Simulation summary

We ran HSE06 on r²SCAN geometries on an H atom (neighbours Ga at 1.63 Å (which has 3 O), In at 2.29 Å (4 O), In at 2.34 Å (5 O); nearest O at 2.64 and 2.65 Å) at an O vacancy holding one H (charge +1; as H on metal; the missing O was bonded to 2 In, 1 Ga and 1 Zn; nearest metals Ga at 1.8 Å, In at 2.2 Å, In at 2.3 Å, Zn at 2.4 Å and In at 3.6 Å) in melt-quenched amorphous InGaZnO₄ (quench rate 270 K/ps) (remark: such values missed their lab check, which had only other elements; a learned potential made the glass) and found that its ²H NMR quadrupolar coupling parameter C_Q is 0.060 MHz and its EFG asymmetry parameter η is 0.16.